Simulation summary

low-cristobalite SiO2(101) (single-silanol coverage: 4.9 nm⁻²), band of the antisymmetric Si-O stretch of O bonded to two Si (one mode per cell) at the reacting site before the step O-SiMe3* + ZrCp(NMe2)3 → O-Zr(C5H5)(NMe2)2* + SiMe3(NMe2) (earlier: SiMe3(NMe2) binds at O-H and loses NMe2 as HNMe2), 1.6 nm² surface cell by rev-vdW-DF2 (remark: not checked against measurements) → out-of-plane IR intensity per cell 300 km/mol
gas-phase reaction Si(CH3)3(N(CH3)2) + SiCl(OSiH3)3 → SiCl(CH3)3 + Si(OSiH3)3(N(CH3)2), second reactant: a molecular model of a chloride; surface modeled: silica by transition-state theory with Eckart tunneling on ωB97M-V//ωB97X-D3(BJ) (remark: not checked against measurements; part of the path wasn't followed, so the barrier may be higher) → log10 of the bimolecular rate constant in cm³/(molecule·s) at 100 °C (high-pressure limit) -31.7, log10 of the bimolecular rate constant in cm³/(molecule·s) at 200 °C (high-pressure limit) -28.9, log10 of the bimolecular rate constant in cm³/(molecule·s) at 300 °C (high-pressure limit) -27.0, log10 of the bimolecular rate constant in cm³/(molecule·s) at 400 °C (high-pressure limit) -25.6
thermal atomic layer deposition of iridium from Ir(cod)Cp and O3 on the Ir(100) surface, doses: 10 Pa for 2 s then 100 Pa for 10 s, with 5 s purges, cod: 1,5-cyclooctadiene by a mean-field microkinetic model on RPBE//rev-vdW-DF2 (worse than guessing on published processes) (remark: this model missed its lab check; the model has no sink for the precursor's carbon, so any that stays limits growth; etching; that may be false, as this functional puts deposition too far uphill; etching may be this functional's error) → net growth per cycle (GPC) of Ir at 100 °C -1500 atoms/nm², net growth per cycle (GPC) of Ir at 200 °C -1.5e+07 atoms/nm², net growth per cycle (GPC) of Ir at 300 °C -1.2e+07 atoms/nm², net growth per cycle (GPC) of Ir at 400 °C -1e+07 atoms/nm²
monoclinic HfO2(001) between Ti3AlC(001) electrodes, O atom (bonded to 2 Hf at 1.92 to 2.12 Å and 1 Mg at 1.95 Å; bonded to the added Mg; 3.4 Å into the monoclinic HfO2(001) from the electrode's outer plane) at Mg on Hf's site (2.9 Å into the monoclinic HfO2(001) from the electrode's outer plane) in a stack by PBEsol ΔSCF on r2SCAN geometries (remark: atoms' shifts narrowly missed their lab check; one small model of the interface; the stack's own moments are left out; the shift's zero is unsure by a few tenths of an eV) → O 1s core-level shift relative to the mean binding energy 3 to 5.5 Å from the metal in defect-free monoclinic HfO2(001) -0.64 eV, initial-state contribution to the O 1s core-level shift relative to the average line 3 to 5.5 Å from the metal in defect-free monoclinic HfO2(001) -0.70 eV, final-state binding-energy shift ΔE_final of O 1s w.r.t. the site average in pristine m-HfO2(001) at a distance of 3 to 5.5 Å from the metal 0.06 eV
cubic carbon (C) (space group Fd-3m, no. 227), complex formed by the hydrogen interstitial and substitutional beryllium (H_i–Be_C), charge -1, atom: Be with 1 H at 1.22 Å and 4 C at 1.59 to 1.87 Å, part of the defect by HSE06 ΔSCF on r2SCAN geometries (remark: such values missed their lab check, which had only other elements; one k-point can split like atoms by about 0.3 eV) → Be 1s core-level binding energy shift relative to substitutional Be on the C site in charge state -2 2.69 eV
1,3-C6H8 on CH3-precovered Ru(0001) (5.9 nm⁻²), 1.02 nm² cell, chd: 1,3-cyclohexadiene by r2SCAN+rVV10//rev-vdW-DF2 (remark: the same calculation in rev-vdW-DF2 missed its lab check on clean surfaces) → surface binding energy of the adsorbate, Eb (negative if bound) -1.53 eV, weakening of adsorption relative to the clean surface (positive if weaker) 1.35 eV
SiH3(NiPr2) adsorbed on fluorinated bixbyite Y2O3(111), with 3.1 bridging F per nm², coverage 0.52 per nm², intact by r2SCAN+rVV10 → closest bonding distance of adsorbate N to surface Y 2.91 Å, closest bonding distance of adsorbate H to surface Y 2.24 Å, closest bonding distance of adsorbate Si to surface O 1.71 Å, largest change in d(Si–H) from the free to the adsorbed molecule 0.125 Å, largest change in d(Si–N) from the free to the adsorbed molecule 0.071 Å, largest change in d(C–N) from the free to the adsorbed molecule 0.029 Å
amorphous oxide of Ga and Zn in the atomic ratio 1:2, O atom (bonded to 1 Ga and 2 Zn; 2.68 Å from the defect) at an O vacancy (charge +2; the missing O was bonded to 4 Zn; nearest metals Zn at 2.4 Å, Zn at 2.5 Å, Zn at 2.7 Å, Zn at 2.8 Å and Zn at 3.2 Å) by DFT-r2SCAN (remark: not checked against measurements; a learned potential made the glass; without the cell's charged background, about 0.2 eV higher per unit of positive charge; with the core hole its sign may differ) → initial-state O 1s core-level binding energy shift relative to the O average in the defect-free film -0.15 eV, initial-state contribution to the O 1s binding energy shift, referenced to the same atom with no defect present 0.15 eV